Computed values

Q: What does r²SCAN+rVV10//rev-vdW-DF2 give for Ni(dmap)2 adsorbed on Ni/Si-terminated NiSi(010) (axes b < a < c) (dmap: 1-dimethylamino-2-propoxide) (remark: the same calculation in rev-vdW-DF2 missed its lab check; some starts fell apart, so it may be short-lived)?
A: The adsorption energy, with more negative values meaning stronger binding is -4.00 eV and the formation energy with Ni(s), CH4(g), H2O(g), NH3(g) and H2(g) as reference species is 6.82 eV.